DFT results

Formula, System, Theory, Result
an isolated pair of neutral Sc and Cr atoms, "lowest electronic state found, spin-unrestricted", scalar-relativistic r²SCAN, net number of unpaired spins (0.5 Å apart) 1; net number of unpaired spins (0.6 Å apart) 1; net number of unpaired spins (0.7 Å apart) 1; net number of unpaired spins (0.8 Å apart) 1; net number of unpaired spins (0.9 Å apart) 1; net number of unpaired spins (1 Å apart) 1
an isolated pair of neutral K and Mo atoms, "lowest electronic state found, spin-unrestricted", scalar-relativistic r²SCAN, net number of unpaired spins (0.25 Å apart) 3; net number of unpaired spins (0.3 Å apart) 5; net number of unpaired spins (0.35 Å apart) 3; net number of unpaired spins (0.4 Å apart) 3; net number of unpaired spins (0.45 Å apart) 3; net number of unpaired spins (0.5 Å apart) 1